DFT results

Crystal  Space group  System  Functional  Remark  Result
ordered Hf0.5Zr0.5NbN2  Pmmm, orthorhombic  +2.25% biaxial strain parallel to (100), zero out-of-plane strain  PBE  -  density of states within about 0.2 eV of the Fermi level 0.480 states/eV per atom; energy relative to the unstrained cell 20.42 meV/atom; mean in-plane stress, positive in tension 12.62 GPa
PW  P-6m2, hexagonal  -1.5% biaxial strain parallel to (0001)  PBE  -  density of states within about 0.2 eV of the Fermi level 0.354 states/eV per atom; mean Fermi velocity 7.260 10⁵ m/s; energy relative to the unstrained cell 8.259 meV/atom; mean in-plane stress, positive in tension -6.294 GPa
Fe6NiPt  P4/mmm, tetragonal  +2% biaxial strain parallel to (001)  optB88-vdW  -  density of states within about 0.2 eV of the Fermi level 0.977 states/eV per atom; spin polarisation near the Fermi level -63.42 %; largest spin moment on one atom 2.686 μB
ReS2TaTe2  P-6m2, hexagonal  -  r2SCAN+rVV10  -  density of states within about 0.2 eV of the Fermi level 0.598 states/eV per atom
LuNbSi2  Pmc21, orthorhombic  -  revPBE  -  density of states within about 0.2 eV of the Fermi level 0.264 states/eV per atom
AlBNSb  P3m1, trigonal  -  LDA  -  density of states within about 0.2 eV of the Fermi level 0.259 states/eV per atom
S  Pm-3m  +1.5% uniaxial strain along [111]  TPSS  -  density of states within about 0.2 eV of the Fermi level 0.476 states/eV per atom; mean Fermi velocity 14.79 10⁵ m/s
AlBiCr2  P21, monoclinic  +3% biaxial strain parallel to (001)  LDA  -  density of states within about 0.2 eV of the Fermi level 1.062 states/eV per atom; spin polarisation near the Fermi level 36.66 %; largest spin moment on one atom 1.153 μB; energy relative to the unstrained cell 14.11 meV/atom; mean in-plane stress, positive in tension 4.588 GPa
Ge3PtSe3Te  P4/mmm, tetragonal  -2% uniaxial strain parallel to [110]  BLYP  doubtful  density of states within about 0.2 eV of the Fermi level 0.224 states/eV per atom
CHf2N4Nb3  Immm, orthorhombic  -  PBEsol  -  density of states within about 0.2 eV of the Fermi level 0.396 states/eV per atom
hexagonal Si2V  -  -  r2SCAN  -  density of states within about 0.2 eV of the Fermi level 0.549 states/eV per atom
GeNiPdSi  P21/m, monoclinic  -  PBE  -  density of states within about 0.2 eV of the Fermi level 0.366 states/eV per atom
C2Si3  R3m, rhombohedral  fixed Ge3C2 cell  rev-vdW-DF2  doubtful  density of states within about 0.2 eV of the Fermi level 0.237 states/eV per atom
CsCl-type RuSi  Pm-3m  +3% biaxial strain in the (110) plane  PBEsol  doubtful  density of states within about 0.2 eV of the Fermi level 0.123 states/eV per atom
S2Ti  P-3m1, trigonal  +1% biaxial strain parallel to (0001)  r2SCAN  doubtful  density of states within about 0.2 eV of the Fermi level 0.075 states/eV per atom
Al3O6Ti  R3, rhombohedral  -  PW91  -  density of states within about 0.2 eV of the Fermi level 0.447 states/eV per atom; spin polarisation near the Fermi level 100 %; largest spin moment on one atom 0.785 μB